monoclinic HfO2, hafnium–oxygen divacancy (V_Hf–V_O), O sublattice position coordinated by 3 Hf atoms, mean separation 2.08 Å, total spin magnetization 1 μB (charge state +1), 0 μB (charge state 0) | DD-r2SCAN (remark: such values missed their lab check) | vertical transition energy for radiative electron capture, initial charge state +1: 3.05 eV | vertical optical transition energy for electron ionization at q = 0: 6.35 eV
B substituting for Si at the coincidence interface of B20 CoSi(001) with N-terminated TiN(111), one solute atom per 1.15 nm², matched at 6:15 surface cells, rotated by 0°, TiN strained by 1.5% and -2.4% | RPBE (remark: the same calculation in r2SCAN missed its lab check; an idealized interface, with no sites tried inside the TiN; the host has moments that may be an artifact; the interface was relaxed in a higher electronic state) | ΔW_sep per solute atom (Rice-Wang), solute on the CoSi fracture surface, negative for embrittlement: 0.59 eV